Simulation summary

compound & space group & case & functional & remark & mean electron effective mass [m_e] \\
\hline
In2AlP3 & Imm2 & - & AM05 & - & 0.11 \\
C8H6O4S2W & P-1 & P = 1 GPa & r2SCAN+D3(BJ) & doubtful: the cell isn't fully relaxed & 3.04 \\
Pb3In4O9 & R32 & - & EV93 & - & 0.65 \\
Al4Se4BrClI2 & P1 & - & HSE06+D3 & doubtful & 0.42 \\
ordered Hf0.75Zr0.25O2 & P-4m2 & - & r²SCAN & - & 1.07 \\
ordered SrS0.5Te0.5 & P4/nmm & - & GGA-PBEsol & - & 0.22 \\
Ag2MgSiO4 & I-4 & - & WC & - & 0.35 \\
HgAs2 & Pna2_1 & lattice parameters set to ZnAs2 values & HSE & - & 0.13 \\
Nb2SbO7F & Cmmm & - & HSE & - & 0.34 \\
C6H16O14 & P-1 & P = 8 GPa & r2SCAN+D3(BJ) & - & 0.69 \\
LaAlTiO5 & C2/c & +1.5% (001) biaxial strain & GGA-PBEsol & doubtful & 3.24 \\
Ca2Ga2O5 & Ima2 & +2% (001) biaxial strain, out-of-plane dimension fixed & r²SCAN & - & 0.31 \\
Si2CN4 & Aea2 & +1% strain along [010], no Poisson relaxation & GFN1-xTB (tight binding) & - & 1.57 \\
orthorhombic SrSnO3 & Pnma & - & HSE & - & 0.34 \\
2H delafossite CuAlO2 & - & +2.4% [11-20] uniaxial strain & mTASK & - & 0.73 \\
CH3Cl3Sn & Pnma & P = 3 GPa & vdW-DF-cx & - & 0.70 \\
Pd2TeSeO6 & Cm & +1% [010] uniaxial strain & mBEEF & - & 0.96 \\
GeSi5 & C222 & - & GGA-PBEsol & - & 0.32 \\
β-Be3N2 & - & +1.5% (0001) biaxial strain & rSCAN & - & 0.35 \\
PoBiBr & P3m1 & +2% [11-20] uniaxial strain & rev-vdW-DF2 & - & 0.12 \\
Na2AlGaSSe3 & P1 & - & HSE & - & 0.25 \\
alpha-AgGaO2 & R-3m & - & GGA-PBEsol & - & 0.33 \\
Mg4SiGe3P2As6 & P1 & - & GLLB-SC & - & 0.64 \\
Sc2Al2B3N7 & Imm2 & - & vdW-DF-C09 & - & 0.52 \\
α-cristobalite GeO2 & - & - & HSE & - & 0.44 \\
NiAs-type MgTe & P63/mmc & +1.5% biaxial strain in the (0001) plane & TPSS & - & 0.29 \\
C10O10Mn2 & C2/c & - & rVV10 & doubtful & 3.59 \\
BaAl2O4 & P6322 & -1.2% uniaxial strain along [0001] & r²SCAN & - & 0.46 \\
WSe2 & P-6m2 & -3% biaxial strain in the (0001) plane & r2SCAN+D3(BJ) & - & 0.44 \\
Cd3HgS3Se & Amm2 & - & PBEsol+U & - & 0.05 \\
C14H18Ag2Cl4N2 & C2/m & -1.5% (001) biaxial strain & rVV10 & doubtful: the gap is so narrow that the bands may be inverted & 1.18 \\
K2Ga2As3 & P21/c & +0.75% uniaxial strain along [100] & r2SCAN+SOC & - & 0.19 \\